Calculated properties

## TlBeB3O6 [Pna21]
r2SCAN meta-GGA results
V_zz(Tl): 9.71 ×10²¹ V/m²
η_Q(Tl): 0.61
V_zz(Be): -0.193 ×10²¹ V/m²
η_Q(Be): 0.65
magnitude of the Be quadrupole coupling constant: 0.247 MHz
position of the highest-frequency peak in the beryllium NQR spectrum: 0.132 MHz

## trigonal RuCrCuO6 [P-31c]
r2SCAN meta-GGA results
Cr–O nearest-neighbor distance: 1.88 Å
Ru–O nearest-neighbor distance: 1.93 Å
Cu–O nearest-neighbor distance: 2.05 Å

## LiPr2IrO6 [P21/c]
r2SCAN meta-GGA results
C44: 82.4 GPa
C55: 59.0 GPa
C66: 64.5 GPa
C15: 13.3 GPa
C25: -5.9 GPa
C35: -4.6 GPa

## tetragonal SnZn2Pd4Mg [P4/mmm], 119Sn Mössbauer spectrum
r2SCAN meta-GGA results
Sn Mössbauer isomer shift with respect to CaSnO3 or SnO2: 1.39 mm/s
quadrupole splitting (QS) at the Sn site: -0.11 mm/s
V_zz(Sn): 1.29 ×10²¹ V/m²
η_Q(Sn): 0.00

## orthorhombic Cr5V6Si [Immm]
r2SCAN meta-GGA results
formation energy per atom: -0.10 eV atom⁻¹

## monoclinic SbAs2Se6 [C2/c]
HSE06 hybrid DFT results
computed E_g (with SOC): 0.00 eV

## monoclinic VBaTlSe4 [P2_1/m]
r²SCAN+rVV10 results
mean Bader atomic volume of thallium: 31.4 Å^3
mean Bader atomic volume of barium: 27.1 Å^3
mean Bader atomic volume of vanadium: 10.6 Å^3
mean Bader atomic volume of selenium: 35.2 Å^3

## tetragonal Zn4AgPd3La2 [P-4m2]
r2SCAN meta-GGA results
incompressibility: 92 GPa